Computed values

formula & space group & case & functional & conductivity mass with 10²⁰ electrons per cm³ at 300 K [mₑ] & peak power factor with electrons at 300 K for 10 fs [μW/(cm K²)] & peak power factor with electrons at 300 K for 10 fs along the best axis [μW/(cm K²)] & conductivity mass with 10²⁰ holes per cm³ at 300 K [mₑ] & peak power factor with holes at 300 K for 10 fs [μW/(cm K²)] & peak power factor with holes at 300 K for 10 fs along the best axis [μW/(cm K²)] \\
\hline
RhAs2 & P21/c, monoclinic & temperature: 300, doping: 20 & r²SCAN with spin-orbit coupling & 0.55 & 41.0 & 56.7 & 0.47 & 20.7 & 23.9 \\